DFT results

* amorphous SiO₂ with 4.1 × 10¹⁴ F atoms/cm², etch step (*O)2SiF2 + FNO(g) → (*O)SiF3 + *ONO (FNO breaking the Si-O back bond), at the silicon atom that originally has 1.56 and 1.58 Å Si-F bonds and 1.60 and 1.61 Å Si-O bonds, losing the 1.61 Å bond, 1.45 nm² per cell: r2SCAN+rVV10 (remark: one patch of a glass that a learned potential made; one site of one small amorphous model; the surface is metastable, as it has a lower form) μ⊥(products adsorbed) − μ⊥(initial surface) per cell, positive toward the vacuum 0.06 e Å